{"formula": "monoclinic wolframite-type CuO4W", "sg": "P2/c", "xc": "r2SCAN+U", "spin-spiral energy gain over the lowest collinear state [meV per magnetic atom]": 0.0, "fractional lowering of the spin-twist energy by competing exchange [%]": 5, "deviation from collinearity of the nearest mutually rotated spins in the spin spiral [°]": 0.00, "spin-spiral rotation angle per unit length [° per nm]": 0}
{"formula": "CoMn2Ni2", "sg": "C2/m", "xc": "r2SCAN meta-GGA", "spin-spiral energy gain over the lowest collinear state [meV per magnetic atom]": 0.0, "spin-spiral rotation angle per unit length [° per nm]": 0, "deviation from collinearity of the nearest mutually rotated spins in the spin spiral [°]": 0.00, "fractional lowering of the spin-twist energy by competing exchange [%]": 0.00}
{"formula": "Bi6IrO12", "sg": "R-3", "xc": "r2SCAN meta-GGA", "spin-spiral energy gain over the lowest collinear state [meV per magnetic atom]": 0.0, "fractional lowering of the spin-twist energy by competing exchange [%]": 0.00, "deviation from collinearity of the nearest mutually rotated spins in the spin spiral [°]": 0.00, "spin-spiral rotation angle per unit length [° per nm]": 0}
{"formula": "LiNiOF", "sg": "Pmmn", "xc": "r2SCAN+U", "spin-spiral energy gain over the lowest collinear state [meV per magnetic atom]": 0.0, "spin-spiral rotation angle per unit length [° per nm]": 0, "deviation from collinearity of the nearest mutually rotated spins in the spin spiral [°]": 0.00, "fractional lowering of the spin-twist energy by competing exchange [%]": 100}
{"formula": "SrCa7V6O14", "sg": "R-3", "xc": "r2SCAN+U", "spin-spiral energy gain over the lowest collinear state [meV per magnetic atom]": 4.1, "spin-spiral rotation angle per unit length [° per nm]": 294, "spin-spiral period length 2π/q [angstrom]": 12, "deviation from collinearity of the nearest mutually rotated spins in the spin spiral [°]": 85}
{"formula": "Al2Mn", "sg": "Immm", "xc": "r2SCAN meta-GGA", "spin-spiral energy gain over the lowest collinear state [meV per magnetic atom]": 13.7, "spin-spiral rotation angle per unit length [° per nm]": 323, "spin-spiral period length 2π/q [angstrom]": 11, "deviation from collinearity of the nearest mutually rotated spins in the spin spiral [°]": 90}
{"formula": "Ba4Ir2O12Ti", "sg": "P63mc", "xc": "r2SCAN meta-GGA", "spin-spiral energy gain over the lowest collinear state [meV per magnetic atom]": 0.5, "spin-spiral period length 2π/q [angstrom]": 9, "deviation from collinearity of the nearest mutually rotated spins in the spin spiral [°]": 60, "spin-spiral rotation angle per unit length [° per nm]": 415}
{"formula": "double perovskite La2NiO6Ru", "xc": "r2SCAN meta-GGA", "spin-spiral energy gain over the lowest collinear state [meV per magnetic atom]": 0.0, "spin-spiral rotation angle per unit length [° per nm]": 0, "deviation from collinearity of the nearest mutually rotated spins in the spin spiral [°]": 0.00, "fractional lowering of the spin-twist energy by competing exchange [%]": 85}
{"formula": "Cu2NiO16V4Zn3", "sg": "C2/m", "xc": "r2SCAN+U", "spin-spiral energy gain over the lowest collinear state [meV per magnetic atom]": 1.2, "spin-spiral rotation angle per unit length [° per nm]": 226, "spin-spiral period length 2π/q [angstrom]": 16, "deviation from collinearity of the nearest mutually rotated spins in the spin spiral [°]": 66}
{"formula": "Mg4O5V", "sg": "C2/c", "xc": "r2SCAN+U", "spin-spiral energy gain over the lowest collinear state [meV per magnetic atom]": 0.0, "deviation from collinearity of the nearest mutually rotated spins in the spin spiral [°]": 0.00, "spin-spiral rotation angle per unit length [° per nm]": 0}
{"formula": "CrFe2GaO6", "sg": "R3", "xc": "r2SCAN+U", "spin-spiral energy gain over the lowest collinear state [meV per magnetic atom]": 0.0, "fractional lowering of the spin-twist energy by competing exchange [%]": 0.00, "deviation from collinearity of the nearest mutually rotated spins in the spin spiral [°]": 0.00, "spin-spiral rotation angle per unit length [° per nm]": 0}
{"formula": "B2Fe3Gd", "sg": "P6/mmm", "xc": "r2SCAN meta-GGA", "spin-spiral energy gain over the lowest collinear state [meV per magnetic atom]": 0.0, "spin-spiral rotation angle per unit length [° per nm]": 0, "deviation from collinearity of the nearest mutually rotated spins in the spin spiral [°]": 0.00, "fractional lowering of the spin-twist energy by competing exchange [%]": 85}
{"formula": "MnO2Zn", "sg": "R-3m", "xc": "r2SCAN+U", "spin-spiral energy gain over the lowest collinear state [meV per magnetic atom]": 1.2, "spin-spiral period length 2π/q [angstrom]": 10, "deviation from collinearity of the nearest mutually rotated spins in the spin spiral [°]": 73, "spin-spiral rotation angle per unit length [° per nm]": 348}
{"formula": "AsMnNi", "sg": "Pnma", "xc": "r2SCAN meta-GGA", "spin-spiral energy gain over the lowest collinear state [meV per magnetic atom]": 0.0, "spin-spiral rotation angle per unit length [° per nm]": 0, "deviation from collinearity of the nearest mutually rotated spins in the spin spiral [°]": 0.00}
{"formula": "B2O6V3", "sg": "Pnnm", "xc": "r2SCAN+U", "spin-spiral energy gain over the lowest collinear state [meV per magnetic atom]": 0.5, "spin-spiral rotation angle per unit length [° per nm]": 161, "spin-spiral period length 2π/q [angstrom]": 22, "deviation from collinearity of the nearest mutually rotated spins in the spin spiral [°]": 31}
{"formula": "Co3Cu2O5", "sg": "P3m1", "xc": "r2SCAN meta-GGA", "spin-spiral energy gain over the lowest collinear state [meV per magnetic atom]": 1.3, "spin-spiral rotation angle per unit length [° per nm]": 843, "spin-spiral period length 2π/q [angstrom]": 4, "deviation from collinearity of the nearest mutually rotated spins in the spin spiral [°]": 60}
{"formula": "CaCr2O4", "sg": "Pmmn", "xc": "r2SCAN+U", "spin-spiral energy gain over the lowest collinear state [meV per magnetic atom]": 0.0, "fractional lowering of the spin-twist energy by competing exchange [%]": 15, "deviation from collinearity of the nearest mutually rotated spins in the spin spiral [°]": 0.00, "spin-spiral rotation angle per unit length [° per nm]": 0}
{"formula": "Bi2In4Mn3Te8Zn2", "sg": "C2", "xc": "r2SCAN+rVV10", "spin-spiral energy gain over the lowest collinear state [meV per magnetic atom]": 0.8, "spin-spiral period length 2π/q [angstrom]": 26, "deviation from collinearity of the nearest mutually rotated spins in the spin spiral [°]": 62, "spin-spiral rotation angle per unit length [° per nm]": 140}
{"formula": "Ag2ReCl6", "sg": "P-31m", "xc": "r2SCAN meta-GGA", "spin-spiral energy gain over the lowest collinear state [meV per magnetic atom]": 0.6, "spin-spiral rotation angle per unit length [° per nm]": 432, "spin-spiral period length 2π/q [angstrom]": 8}